When GaFeMg in Cmcm, orthorhombic is calculated with DFT-r2SCAN, the largest atomic magnetic moment is 2.67 Bohr magnetons, the magnetization is 0.00 T, the absolute DOS spin polarization at EF is 0.00 % and the FM stabilisation energy against the most favourable competing order is -72 meV per magnetic atom.
When Rb6Ba2CaI12 in R-3 is calculated with DFT-r2SCAN, the G is 5 GPa and the Young's modulus is 14 GPa.
When YNiBO4 in P-3m1 is calculated with r²SCAN+U, the ΔHf is -2.5 eV/atom.
When CaSiAs₂S₆ in Cm, monoclinic is calculated with DFT-r2SCAN, the ΔHf is -0.7 eV/atom.